DFT results

We ran DFT-HSE06 on gallium nitride (GaN) and found that its computed smallest direct gap is 3.193 eV. Experimentally, GaN (P63mc) has a band gap of 3.4 eV (hexagonal).